Calculated properties

PBEsol run on NbW2Cu2Al4 in C2/m (remark: doubtful: the cell and its end members may not have kept one structure) finished: ΔE_mix vs. C2/m W3Cu2Al4 and C2/m Nb3Cu2Al4 = 11.04 meV per atom